First-principles data

At the r²SCAN level, the complex formed by a tungsten dopant on a hafnium site and a vacancy on the oxygen sublattice (W_Hf–V_O) in ordered Hf0.5Zr0.5O2 [Pc, monoclinic] (ordered alloy structure) shows a binding energy (positive if bound) for (W_Hf–V_O)^{••••} formed from W_Hf^{••} + V_O^{••} of 0.12 eV, a binding energy (positive if bound) for (W_Hf–V_O)^{•••} formed from W_Hf^{•} + V_O^{••} of 0.24 eV, a binding energy (positive if bound) for (W_Hf–V_O)^{••} formed from W_Hf^{×} + V_O^{••} of 0.64 eV, a binding energy (positive if bound) for (W_Hf–V_O)^{•} formed from W_Hf^{×} + V_O^{•} of 0.89 eV, a binding energy (positive if bound) for (W_Hf–V_O)^{×} formed from W_Hf^{×} + V_O^{×} of 0.91 eV and a binding energy (positive if bound) for (W_Hf–V_O)′′ formed from W_Hf′′ + V_O^{×} of 1.59 eV.
At the HSE06 level, the complex formed by a vacancy on the oxygen sublattice and an interstitial hydrogen atom (V_O–H_i) in tetragonal germania shows a binding energy (positive if bound) for (V_O–H_i)^{•••} formed from V_O^{••} + H_i^{•} of -0.50 eV.